Computed values

orthorhombic NiPtCoMn (Pmmm, #47) (+0.75% biaxial strain in the (001) plane) was studied in LDA, where its net magnetic moment equals 1.4 μB/atom.
triclinic Hg$_3$Sb$_2$I$_2$ (P$\bar{1}$, #2) was studied in LDA, where its density of states within about 0.2 eV of the Fermi level equals 0.081 states/eV per atom.
Within HSE06, NbCu (Cmcm) is found to have a calculated band gap of 0.0 eV.
Ta4Cr (R-3m) was studied in PET-OMAD-S (machine-learned potential), where its volume equals 16 Å³/atom.
Ca2PtGaO6 (R-3) was studied in r2SCAN+D3(BJ)-ATM, where its formation energy equals -2.1 eV/atom.
tetragonal BaKSeI (P4/mmm, #123) was studied in PET-OMAD-S (machine-learned potential), where its shear modulus (Hill average) equals 12.26 GPa, its Young's modulus (Hill average) equals 31.09 GPa, its elastic constant C11 equals 48.71 GPa, its elastic constant C12 equals 26.09 GPa, its elastic constant C13 equals 3.29 GPa and its elastic constant C33 equals 43.72 GPa.
monoclinic yttrium hafnate (C2/m, #12) was studied in DSH, where its calculated band gap equals 7.4 eV.
tetragonal LaBaS$_2$F (P4/nmm, #129) (+1% biaxial strain in the (100) plane) was studied in PBEsol+D3(BJ), where its volume equals 25 Å³/atom.